DFT results

[r2SCAN+rVV10] LiInSeS [F-43m]: computed energy gap = 1.55 eV
[GGA-PBEsol] tetragonal magnesium platinum hydride (Mg4Pt2H) [No. 121]: mass density = 7.23 g/cm³, signed distance to the hull of all other phases (positive above) = 39 meV atom⁻¹, density of states at the Fermi level = 0.20 per eV per atom
[r2SCAN+rVV10] SbI4 [P-43m]: net spin moment = 0.00 μB/atom
[r²SCAN] cubic Ta-W-Tc compound Ta2WTc [No. 225]: ΔE_f = -0.32 eV per atom